DFT results

compound	symmetry	system	method	remark	Hf 4f core-level shift relative to the perfect crystal [eV]	initial-state component of the hafnium 4f XPS chemical shift, referenced to the defect-free host [eV]	screening contribution to the Hf 4f binding-energy shift with respect to the pristine crystal [eV]
monoclinic HfO2	P21/c	interstitial O, charge 0, on the O site with 3 Hf at 2.04 to 2.14 Å, atom: Hf with 8 O at 2.07 to 2.29 Å, 2.2 Å from the defect	r2SCAN ΔSCF	such values missed their lab check, which had only other elements; the frozen core may make Hf's shifts 10 to 20% too large	0.26	0.30	-0.04